DFT results

Formula	Space group	Functional	Result
K4CdP2	R-3m	r²SCAN	ρ 2.17 g/cm3; E_hull (compound itself excluded from the hull) -68 meV/atom; cohesive energy of the solid 2.08 eV per atom
Ti3CuGa2	Cmmm, #65	r²SCAN	ρ 6.31 g/cm3; E_hull (compound itself excluded from the hull) 23 meV/atom; cohesive energy of the solid 4.34 eV per atom; N(E_F) 0.44 per eV per atom
Th2AlSi2	P4/mbm, #127	r²SCAN	ρ 8.14 g/cm3; E_hull (compound itself excluded from the hull) 63 meV/atom; cohesive energy of the solid 5.56 eV per atom; N(E_F) 0.60 per eV per atom
Cu2ZnSiTeSe3	Cm, #8	r²SCAN	ρ 5.42 g/cm3; E_hull (compound itself excluded from the hull) 26 meV/atom; cohesive energy of the solid 3.38 eV per atom